Computed values

| Crystal | System | Method | Remark | ΔG at 25 °C [kJ/mol] |
|---|---|---|---|---|
| process Cl₂ + SiH(SiH₃)₃ → SiH₃Cl + SiHCl(SiH₃)₂ in the aqueous phase | 1 M undissociated species in pure water, implicit solvent only | DLPNO-CCSD(T)/CBS//B3LYP-D4 plus ωB97M-V/SMD solvation | checked against only a few measurements | -345.4 |